Computed values

At the r2SCAN meta-GGA level, orthorhombic CoGa<sub>4</sub>Zn (Ibam) shows a nearest neighbours (Co–Ga) of 2.39 Å and a nearest neighbours (Zn–Zn) of 2.54 Å.
At the r2SCAN shifted to the HSE06 gap level, tetragonal copper(II) hexafluorotitanate (I4/mmm) shows a refractive index at long wavelengths of 1.50, an electronic permittivity of 2.25, a refractive index at 589 nm of 1.51, a birefringence at long wavelengths of 0.005, a birefringence at 589 nm of 0.003 and a Abbe number of 49.
At the HSE06 hybrid DFT level, Zn2Mn3O8 (P63mc) shows a theoretical band gap of 2.8 eV.
According to r2SCAN meta-GGA, HfTi3P (Pnma) has a theoretical band gap of 0.0 eV.
According to r2SCAN meta-GGA, Ti2RuGa2 (P4/mbm) has a permittivity at 633 nm (ε1) of 7.8 and a permittivity at 633 nm (ε2) of 29.
At the r2SCAN meta-GGA level, monoclinic Ba<sub>2</sub>BiO<sub>11</sub>PV<sub>2</sub> (P2<sub>1</sub>/c) shows an electrons per atom (filled shells, V 3d) of 3.0, a band centre from the valence band top (filled shells, V 3d) of -3.07 eV, an electrons per atom (filled shells, P 3p) of 1.1, a band centre from the valence band top (filled shells, P 3p) of -4.56 eV, an electrons per atom (filled shells, O 2p) of 5.0 and a band centre from the valence band top (filled shells, O 2p) of -2.17 eV.
According to r2SCAN meta-GGA, La2ZnSn (Fm-3m) has a theoretical band gap of 0.0 eV.
At the r2SCAN meta-GGA level, orthorhombic Ca<sub>2</sub>Cu<sub>5</sub>Si<sub>3</sub> (Ibam) shows a nearest neighbours (Cu–Si) of 2.34 Å and a nearest neighbours (Ca–Cu) of 2.95 Å.